## MnAg$_{2}$AuS$_{4}$ [#121], (001) plane strained biaxially by +0.5%
MACE-MPA-0 (machine-learned potential) results
remark: doubtful: it relaxed to a cell whose proportions differ from the given one's by over 8%
energy relative to the unstrained cell: 0.134 meV/atom
mean in-plane stress, positive in tension: 0.191 GPa

## B$_{6}$PAs$_{3}$Sb$_{2}$ [#156]
PBEsol results
volume: 14.6 Å³ per atom